DFT results

Compound; Symmetry; Case; Method; Remark; Result
Ba4BiSe2; I41/amd; S substituting for Se, 1 in 8; r2SCAN+SOC; -; density of states within about 0.4 eV of the Fermi energy 0.646 states/eV per atom
Hf5Bi4; I4/m; -; PBEsol; without LO-TO splitting; highest-frequency Γ mode without LO–TO splitting 151 cm⁻¹
CrMnIrSi; F-43m; -; vdW-DF-cx; doubtful: it includes the strain energy of another functional's geometry; formation energy from the elements -0.37 eV per atom
Fr2SiCl6; #225; -; r2SCAN0; -; "calculated widest gap in the density of states around E_F 5.803 eV; calculated occupied-unoccupied gap 5.803 eV"
Cs2PdI2Br4; #139; selenium replacing bromine (SeBr), 1 in 16; HSE06; -; "calculated widest gap in the density of states around E_F 0.642 eV; calculated occupied-unoccupied gap 0.000 eV"
Sc2Se3(010); #11; 9.5 Å film; mBEEF; -; CBM depth below vacuum 4.43 eV
Ag2ZnSnS4; I-42m; Nb substituting for Ag, 1 in 10; r2SCAN; doubtful; ΔE_sub 0.52 eV
PdCu2In; #123; iron replacing copper (FeCu), 1 in 16; PBEsol; -; ΔE_sub 0.67 eV
TaCo2Cu; P4/mmm; Zr substituting for Ta, 1 in 8; HSE06; doubtful: the average over energy may be far from the value at the Fermi level itself, and can even change the other way; density of states within about 0.4 eV of the Fermi energy 0.141 states/eV per atom
TaNb2W2Mo(010); #38; 6.8 Å film; r2SCAN+SOC; -; density of states within about 0.2 eV of the Fermi energy 0.938 states/eV per atom
Ga2SSe2; #44; arsenic replacing selenium (AsSe), 1 in 18; r2SCAN+D3(BJ)+SOC; doubtful: it includes the strain energy of another functional's geometry; ΔE_sub 1.84 eV
Rb2Mn3Se4; #72; neutral manganese-on-rubidium antisite defect (MnRb), 36-atom cell, from the pure elements; PBEsol; not the ground state; E_form 4.04 eV
BaCaPb(100); #129; 10.5 Å film; LDA; -; E_surf 0.65 J/m^2
ZrCuAl; P-6m2; (11-20) surface, 8.4 Å film; r2SCAN; -; workfunction 4.27 eV
Hf2ZrSnS8; #12; -; r2SCAN+D3(BJ); -; m_h* (harmonic average over directions) 0.816 m_e
Hf3PtS8; #10; -; r2SCAN+D3(BJ); -; average interlayer distance d 5.884 Å